DFT results

formula	symmetry	system	functional	remark	formation energy (E_F = E_g/2) [eV]	stable charge state q at midgap E_F [e]
Ge4SeS3	P-1, no. 2	As replacing Se, atomically ordered alloy, each species in equilibrium with its pure elemental phase	r2SCAN+rVV10 with HSE06 band edges	not checked against measurements	0.89	-1
Ga7AlAs8	F-43m	Cd on Al's site, an ordered alloy, with the pure elements as reservoirs	r2SCAN with HSE06 band edges	not checked against measurements	1.24	-1